First-principles data

Crystal  Symmetry  System  Functional  Remark  Result
reaction of HCl with Sn(OH)F₂–OSn(OH)₃ (model compound for SnO₂) that cleaves the Sn–O linkage in aqueous solution  -  extra explicit H2O: 3, etchant: 1 mol/L, preassociated, pathway: metal binds incoming ligand first  r2SCAN-D4/SMD//B3LYP-D4  this method missed its lab check; the change with temperature is unreliable; the metal has fewer neighbors than in many solids, so may react far more easily than its film; the metal may hold too few waters; ωB97M-V's barriers on metals are below measured ones; forms with a further bridge, which can be much lower, were left out  decadic logarithm of the Eyring–Polanyi rate per bond in s⁻¹ at 80 °C with the pre-formed etchant complex at 1 mol dm⁻³ 4.1
H-terminated GaN(0001̄)  -  neutral Zn atom on Ga's site, three out of four top-layer atoms carry H, 1.05 nm² simulation cell  rev-vdW-DF2//r2SCAN+rVV10  r2SCAN+rVV10 missed its lab check; may include the trapping of the dopant's carrier; the polar slab has an unscreened field  ΔE_seg(L6→L2), negative for favourable segregation -0.28 eV; ΔE_seg (L6 → L4), <0 favourable 0.01 eV
AlN(0001) surface with three F atoms per four surface Al atoms  -  F atom (bonded to W; F-W 1.80 Å; one of 3 alike) of intact adsorbed WF6, θ = 1.00 nm⁻²  r2SCAN on r2SCAN+rVV10 geometries  the slab has an unscreened polarization field; a bond of the surface opens  atoms-in-molecules (AIM) charge on F in the ground state -0.48 e
substitutional Ag–V_Al pair diffusion along the Σ3 (112)[11̄0] symmetric tilt grain boundary in CsCl-type IrAl  -  -  RPBE  not checked against measurements  activation energy for migration along [11̄0] 2.24 eV
loss of one H atom from adsorbed CH₃CHNCH₃ to the Co/Si-terminated CoSi₂(110) surface, leaving CH₃CNCH₃* and H*  -  -  RPBE//rev-vdW-DF2  not checked against measurements  ΔE of reaction with adsorbates at infinite separation -0.12 eV
the aqueous oxidation of the Ge-H bond of Ge(GeH3)3-H (a cluster model of germanium) by H2SO5  -  3 further explicit waters, etchant at 1 mol/L, its parts already together, one-step oxidation  ωB97M-V/C-PCM//B3LYP-D4  this method missed its lab check; B3LYP-D4 and ωB97M-V disagree, so the saddle may be misplaced; probably too high, as this functional overestimates saddles with a long O-O bond; ωB97M-V's barriers for Ge and SiGe are far above those from measured etch rates  largest free energy barrier at 25 °C measured from the reactants or any preceding minimum 148.4 kJ mol⁻¹; decadic logarithm of the Eyring–Polanyi rate per bond in s⁻¹ at 25 °C with the pre-formed etchant complex at 1 mol dm⁻³ -13.2
beta-gallium sesquioxide  -  Ca_Ga–C_O, most stable configuration of each charge state  HSE06  the pair may not be bound; not checked against measurements  relaxation volume in charge state -2 with the Fermi level at the valence band maximum 22.4 Å³; relaxation volume for q = -2, EF at the CBM 7.5 Å³
the reaction Rh(cod)(Cp)* + O* → Rh(cyclo[CCH2CH2CHCHCH2CH2CH])(Cp)* + OH* on Rh(211) precovered with 7.9 O per nm²  -  1.78 nm² cell, cod: 1,5-cyclooctadiene  optB88-vdW//rev-vdW-DF2  the same calculation in rev-vdW-DF2 missed its lab check on clean surfaces' barriers; the surface itself rearranges; the layer rearranges into a higher form than its reference, and a lower one may exist; an adsorbate's ring lies on the surface, and has nearly left its metal; the barrier may be too high, as the path starts above the reactants' lowest state  activation energy Ea (reference: reactants adsorbed separately) 1.23 eV
antiferrodistortive strontium titanium trioxide  -  Hg_Ti center, total magnetic moment 0 μB for q = 0 and 1 μB for q = -1, metastable configuration at q = 0  HISS  one charge is never the lowest (negative U); depends on the cell's size; may include a distortion of the host itself; such values missed their lab check  ΔE_rel at q = 0, initial geometry q = -1 1.23 eV; Huang–Rhys factor in charge state 0, starting from the geometry of charge state -1 30; effective harmonic phonon energy of the q = 0 potential energy curve in the 0/-1 configuration coordinate diagram 34 meV; ΔE_rel at q = -1, initial geometry q = 0 1.41 eV; Huang–Rhys factor in charge state -1, starting from the geometry of charge state 0 34; effective harmonic phonon energy of the q = -1 potential energy curve in the 0/-1 configuration coordinate diagram 36 meV
(2×1)-reconstructed Ge(100) surface with each dimer atom capped by a single H  -  etch step (*Ge)2(*GeH)Ge(OCH3) + HCl(g) → (*Ge)2GeCl(OCH3) + *GeH2 (HCl breaking the Ge-Ge dimer bond), periodic slab with a lateral area of 1.28 nm²  HSE06-D3(BJ)//r2SCAN+rVV10  not checked against measurements  reaction energy from separated reactants to product -0.67 eV
monoclinic HfO2  P21/c  La on Hf's site next to interstitial Cu, net spin 1 μB at charge +1 and 0 μB at charge 0  r2SCAN  one vibration describes it poorly; such barriers missed their lab check, and real ones can be far lower  classical electron capture barrier at charge +1 from the configuration coordinate diagram 1.02 eV; Marcus barrier for conduction-band electron capture by the +1 charge state 0.26 eV
gaseous Co(SiHCl2)(tmeda)Cl  -  tmeda: tetramethylethylenediamine  r2SCAN-D4//ωB97X-D3(BJ)  -  quartet-to-doublet spin-state energy difference, E_doublet − E_quartet 17.7 kJ mol⁻¹
amorphous InGaZnO₄ surface with OH at an areal density of 6.9 nm⁻²  -  N atom (in C4H13N2OSn; bonded to 2 C and Sn) of the adsorbed product of the step O-Sn(NMe2)3* + H2O → O-Sn(NMe2)2(OH)* + HNMe2 (earlier: Sn(NMe2)4 binds at O-H and loses NMe2 as HNMe2), θ = 0.86 nm⁻²  HSE06 ΔSCF on r2SCAN+rVV10 geometries  its lab check passed, but had no case like this; one small patch, and a learned potential made the glass; the surface is metastable, as it has a lower form; the product may have lower forms  N 1s BE (vs. E_vac of the adsorbate-free surface, one-point calibration to experiment) 402.09 eV
non-crystalline In-Zn oxide of metal composition In:Zn = 5:1  -  In atom (bonded to 6 O; to 5 O without the defect; 2.77 Å from the defect) at interstitial H (charge -1; as a hydroxyl; nearest metals Zn at 2.6 Å, In at 2.6 Å, In at 2.7 Å, In at 2.8 Å and In at 2.8 Å)  LAK on r2SCAN geometries  such values missed their lab check, which had only other elements; a learned potential made the glass; it may ionize in a larger cell; metals trap two of the electrons, and in HSE06 such forms are almost never as stable as charge +1; includes a lasting rearrangement of the glass  C_Q(¹¹⁵In) 203 MHz
amorphous In-Zn oxide (In:Zn = 2:1)  -  O atom (bonded to 3 In at 2.12 to 2.18 Å), defect-free, quenched sample 5  r2SCAN with semicore states  such values missed their lab check; a learned potential made the glass  nuclear quadrupole coupling constant C_Q of ¹⁷O 2.99 MHz
α-Al2O3  R-3c  F on O's site next to Hf on Al's site, in its lowest form at each charge  HSE06  the supercell may bias an open shell's anisotropy; not checked against measurements  formation energy relative to the unstrained crystal at -1.5% hydrostatic volume strain, charge +1, Fermi energy at the valence band edge 334 meV; formation energy relative to the unstrained crystal at +1.5% hydrostatic volume strain, charge +1, Fermi energy at the valence band edge -327 meV; ΔE_form (-2% biaxial strain, (001) plane, q = +1, EF at VBM) 598 meV; ΔE_form (+2% biaxial strain, (001) plane, q = +1, EF at VBM) -428 meV; formation enthalpy change of the defect in charge state +1 with uniaxial loading along [100] to -1% strain, preferred orientation, Fermi energy at the valence-band edge 65 meV; formation enthalpy change of the defect in charge state +1 with uniaxial loading along [100] to +1% strain, preferred orientation, Fermi energy at the valence-band edge -130 meV
ordered Hf₀.₅Zr₀.₅O₂  #2  La_Hf center, ordered alloy  r2SCAN with HSE06 band edges + a polaron self-interaction correction  less sure for a partly filled d or f shell; a charge may not be stable; the host's gap may be too narrow; this method missed its lab check  trap level Et − Ev (+/0) 0.80 eV; trap depth Ec − Et (+/0) 4.58 eV
bare β-Si3N4(10-10)  -  surface Si atom (bonded to 3 N, and to C of the adsorbate; 0.5 Å above the adsorbate-free surface's top heavy atom; one of 2 alike) beside reacted GaMe3 (split into CH3Ga (on N) and 2 × CH3 (on Si)), coverage 0.76 per nm²  r2SCAN ΔSCF on r2SCAN+rVV10 geometries  its lab check passed, but had no case like this; other products may be lower  Si 2p3/2 BE (vs. E_vac of the adsorbate-free surface, one-point calibration to experiment) 107.48 eV; silicon 2p3/2 core-electron binding energy shift (ΔCEBE) from the same level in the substrate 0.09 eV; Si 2p3/2 CLS in the initial-state approximation, relative to the substrate peak -0.08 eV; final-state contribution to the Si 2p3/2 core-level shift relative to the substrate peak 0.17 eV
aqueous [WO2(C7H4O3)(OH)(H2O)]⁻  -  distorted octahedral, singlet, ligand bound by 1 carboxyl O and 1 phenolic O; ligand, in any protonation state: salicylate  ωB97M-V/SMD//B3LYP-D4 with no outer waters  -  partial charge on W from IAO population analysis 2.05 e; intrinsic atomic orbital charge on the salicylate ligand -1.23 e; intrinsic atomic orbital (IAO) charge of the aqua ligand 0.11 e; mean IAO partial charge per oxo oxygen -0.75 e; OH ligand charge (IAO) -0.43 e; partial charge on the most positive H atom from intrinsic atomic orbital analysis 0.430 e
Si dangling bond (backed by three O) with added Cl near the interface of SiO2 on Si0.5Ge0.5(001) strained to Si  -  d_int = 3.2 Å (in a-SiO₂, from interface #2)  r2SCAN  one site in one model; shallow levels aren't counted; a lower structure may be missing  stable charge state across the Si₀.₅Ge₀.₅ band gap 0.00 e
3C-carborundum  #216  Co_Si center, zero net charge, N↑ − N↓ = 1  r2SCAN + T-matrix  not checked against measurements; leaves out scattering by the defect's spin or reorientation; rough, as its spin state depends on the k-points; rough, as a distortion around the defect is nearly unstable  lowest resonant phonon-scattering frequency, sharp or broad, from the scattering phase shifts 2.1 THz
hexagonal tantalum(III) nitride  #189  V_Ta–Ar complex, lowest of the inequivalent Ta sites, Ar coordinated by 3 N and 1 Ta, vacancy formation included, Ar from Ar gas, removed Ta referenced to the pure element  r2SCAN+rVV10 on rescaled r2SCAN geometries  not checked against measurements  dissolution energy neglecting zero-point vibrations 9.16 eV; energy of dissolution (r2SCAN ZPVE included) 9.21 eV
cubic carbon  #227  Cd_C center, charge -1, spin 1/2, about C3v symmetry, nucleus: C with 4 C at 1.49 to 1.56 Å, 1.49 Å from the atom with the most spin, mean of 3 alike  r2SCAN on HSE06 geometries  -  Voronoi atomic spin population ρ -0.003 electrons
non-crystalline In-Zn oxide of metal composition In:Zn = 1:2  -  13 O atoms (those within 4 Å of the defect) at interstitial H (charge -1; as H on metal; nearest metals Zn at 1.7 Å, Zn at 1.8 Å, In at 2.9 Å, Zn at 3.0 Å and Zn at 3.2 Å)  r2SCAN  not checked against measurements; a learned potential made the glass; usually not the lowest form at this charge; without the cell's charged background, about 0.2 eV higher per unit of positive charge  initial-state ⟨EB(defect) − EB(no defect)⟩ for the O 1s level of the same atoms -0.17 eV
non-crystalline Ga-Zn oxide of metal composition Ga:Zn = 1:1  -  O atom (bonded to 1 Ga and 2 Zn; 2.98 Å from the defect) at an O vacancy with one H 2.2 Å away (charge -1; as H on metal; the missing O was bonded to 1 Ga and 3 Zn; the metals nearest to the vacant site are Zn at 1.5 Å, Zn at 1.9 Å, Zn at 2.1 Å, Ga at 2.3 Å and Ga at 3.4 Å)  r2SCAN  not checked against measurements; a learned potential made the glass; the structure isn't a minimum in HSE06; metals trap two of the electrons; without the cell's charged background, about 0.2 eV higher per unit of positive charge; with the core hole its sign may differ  initial-state contribution to the O 1s binding energy shift from the average over O atoms in the defect-free film -0.50 eV; initial-state oxygen 1s core-electron binding energy minus that of the same atom without the defect -0.55 eV
SiO₂ on strained Si₀.₇₅Ge₀.₂₅(001) lattice-matched in plane to Si  -  Si atom (bonded to 3 Si at 2.32 to 2.36 Å and 1 Ge at 2.40 Å; 3.9 Å from the defect's centre; 6.3 Å into the Si0.75Ge0.25 from the interface) at a Ge vacancy (charge 0; 6.3 Å into the Si0.75Ge0.25 from the interface) in a stack  HSE06 ΔSCF  atoms' shifts narrowly missed their lab check; one small model of the interface; the alloy is an ordered stand-in; the frozen core made Si's shifts 12% too large in test molecules  Si 2p core-level shift relative to the mean binding energy inside defect-free Si₀.₇₅Ge₀.₂₅ -0.25 eV
the reaction (CH3)3CNH2* → (CH3)3CNH* + H* on Mo(110) precovered with 10.7 F per nm²  -  1.12 nm² cell  RPBE//rev-vdW-DF2  the layer rearranges into a higher form than its reference, and a lower one may exist; the layer has a lower arrangement that the search missed  activation energy (Ea) relative to the adsorbed reactant state 1.36 eV
a single Ag adatom on Co(0001) under 1.5% of biaxial tension  -  -  RPBE  -  shortest interatomic distance to Co at the top of the lowest hopping barrier 2.60 angstrom; adatom height at the transition state of the easiest hop, relative to the clean surface's outermost atom 2.22 angstrom; net Bader charge at the saddle point of the lowest-energy hopping path -0.02 e; abs(ms) of the adatom from Hirshfeld partitioning, saddle point of the lowest-barrier hop 0.01 Bohr magnetons
near-interface Ga vacancy, Al₂SiO₅ on (0001) GaN  -  3.5 Å inside GaN from interface 1 (GaN Ga face (0001) against Al₂SiO₅), bonded to 4 N, EF at the top of the GaN valence band, μ_Ga = μ(α-Ga)  r2SCAN  one site in one model; the defect moves or rebonds away from this site; includes a wider rearrangement of the stack; not converged with the cell's size; an unsure charge correction; not checked against measurements  formation energy of the +4 charge state 3.34 eV
non-crystalline In-Ga oxide of metal composition In:Ga = 1:2  -  mean spectrum of 8 random O atoms, quenched, defect-free, sample ID 2, 1 eV broadening applied, energy calibrant: measured ZnO peak  LAK with a full core hole on r2SCAN geometries  such values missed their lab check; a learned potential made the glass  O K-edge XANES onset energy at σ = 0.25 Mb 531.93 eV; absorption-weighted mean photon energy ⟨E⟩ at the O K edge from 528 to 548 eV 538.75 eV; O K-edge absorption peak energy (single peak) 534.7 eV
clean Pd(111)  -  O atom (in CO; bonded to C) of reacted Mo(CO)6 (split into C5MoO5 (on Pd) and CO (on Pd)), θ = 0.95 nm⁻²  r2SCAN ΔSCF on r2SCAN+rVV10 geometries  not checked against measurements; other products may be lower  O 1s XPS chemical shift (work function of the adsorbate-free surface added) from O bound to C in gas-phase molybdenum hexacarbonyl -3.76 eV; initial-state part of the O 1s shift (relative to O bonded to C in gaseous hexacarbonylmolybdenum, after adding the adsorbate-free surface's work function) -1.01 eV; final-state (screening) part of the O 1s shift (relative to O bonded to C in gaseous hexacarbonylmolybdenum, after adding the adsorbate-free surface's work function) -2.75 eV
V_O + 2 N (replacing 2 O beside the vacancy) near the a-InGaZnO₄/a-SiO₂ interface (model no. 2)  -  d_int = 6.6 Å (in a-InGaZnO₄, from interface #1)  HSE06  one site in one model; a metastable level; the glass itself may hold the carrier; involves a charge at which two N have bonded as N2 or its anion; the defect moves or rebonds away from this site; includes a wider rearrangement of the stack; an unsure charge correction; this method missed its lab check  Fermi level above the amorphous InGaZnO₄ VBM at which charge states +3 and +2 have equal formation energy 1.69 eV